First-principles data

The etch step *AlF + *O + HF(g) + HF(g) → *AlF-F + *O-H + HF(g) (HF splitting its H-F bond over AlF and O, with a second HF as the proton's relay) on amorphous Al2O3 with 7.2 F per nm² (at a site with one Al that starts bonded to F at 1.78, O at 1.80, O at 1.88, O at 1.88 and O at 1.88 Å, 1.11 nm² cell) was studied in r2SCAN+rVV10 (remark: one patch of a glass that a learned potential made; one site of one small amorphous model; the surface is metastable, as it has a lower form), where its Al-F distance at the transition state (a bond that the reaction forms) equals 1.85 Å, its F-H distance at the transition state (a bond that the reaction forms) equals 1.26 Å, its O-H distance at the transition state (a bond that the reaction forms) equals 1.36 Å, its F-H distance at the transition state (a bond that the reaction breaks, shorter of two) equals 1.07 Å, its F-H distance at the transition state (a bond that the reaction breaks, longer of two) equals 1.08 Å and its lower bound on the transition state's imaginary frequency equals 312 cm-1.